SevenNet-l3i5 (machine-learned potential) predicts that NaZnAsO4 [I-4] (+2% uniaxial strain along [100], other dimensions held) has a strain energy of 1.241 meV/atom and a longitudinal stress in uniaxial tension (+) or compression (−) of 1.295 GPa.

DFT-PBEsol predicts that KMg4Sb3 [R-3m] (biaxially strained by +1% in the (0001) plane) (remark: without LO-TO splitting) has a highest phonon wavenumber at q = 0 (without LO–TO splitting) of 302 cm-1.